Calculated properties

crystal  system  theory  solute-to-nearest-Si distance for the Ta solute [angstrom]  solute-to-nearest-W distance for the Ta solute [angstrom]  Bader charge of the Ta solute [e]  Ta solute Voronoi volume [Å^3]
substitutional Ta on Si sites at the (112)[1-10] symmetric tilt grain boundary of C11b-WSi2  most stable site, one solute atom per 0.82 nm²  r²SCAN  2.57  2.73  1.12  17.5